Calculated properties

compound; system; theory; remark; activation barrier (from the adsorbed state) [eV]; transition-state energy (relative to the separated reactants) [eV]; reverse barrier (from the adsorbed products) [eV]; overall barrier (largest rise from any state to a later one, desorption included) [eV]
OH-terminated α-cristobalite SiO2(101) with 4.9 OH nm⁻² as single silanols; "reaction Zr-O-H* + GaMe3 → Zr-O-GaMe2* + CH4 (next cycle's ligand exchange; following O-H* + ZrCl4 → O-ZrCl3* + HCl and then O-ZrCl3* + H2O → O-ZrCl2(OH)* + HCl and then O-ZrCl2(OH)* + H2O → O-ZrCl(OH)2* + HCl and then O-ZrCl(OH)2* + H2O → O-Zr(OH)3* + HCl; the grafted Zr is bonded to one O and one OH of the surface), 1.63 nm² cell"; rev-vdW-DF2//r²SCAN+rVV10; r2SCAN+rVV10 missed its lab check on barriers; 0.69; -0.07; 1.41; 0.69